Computed values

According to r2SCAN, monoclinic indium titanium sulfide In₂Ti₃S₈ (space group C2/m, monoclinic) has a d ln M/d ln V of 0.51 and an inverse volume compressibility of 68.3 GPa.